First-principles data

PBEsol predicts that hexagonal tantalum niobium nitride TaNb5N6 (P-62m) has a volume of 10.4 A^3/atom. r2SCAN gives Mg2CdZnO4 (P-4m2) (+2% biaxial strain in the (001) plane) a cell parameter a of 3.374 Å, a lattice constant c of 9.084 Å, a density of 4.663 g/cc, a mean distance to the closest neighbouring atom of 2.008 Å, a shortest bond length from Zn to its first coordination sphere of 1.993 Å and a longest Zn bond length in the first coordination shell of 1.993 Å. HSE06+D3(BJ) gives orthorhombic gold iodide AuI (Cmme) a lowest zone-center optical phonon frequency (negative if imaginary) of 35.75 cm^-1. r2SCAN gives Ca2BrF3 (Pn-3m) a formation energy from the elements of -3.38 eV atom⁻¹. r2SCAN predicts that AlZn3 (R-3m) has a cell parameter a of 5.583 Å, a lattice constant c of 6.611 Å, a density of 6.229 g/cc, a mean distance to the closest neighbouring atom of 2.730 Å, a shortest bond length from Zn to its first coordination sphere of 2.730 Å and a longest Zn bond length in the first coordination shell of 2.791 Å. r2SCAN+rVV10 predicts that tetragonal Ca-Zn-Ag compound Ca4ZnAg (I422) (remark: doubtful: the cell and its end members may not have kept one structure) has a ΔE_mix vs. I4/mcm Ca2Ag and I4/mcm Ca2Zn of 3.39 meV/atom. DSH predicts that tetragonal Cs2NbOCl5 (I4mm) has a calculated lowest direct bandgap of 5.531 eV. LDA gives monoclinic Cu-Au-Ag-Sn compound Cu2AuAg6Sn3 (C2/m) an electronic density of states near the Fermi level (within about 0.4 eV) of 0.308 states/eV per atom.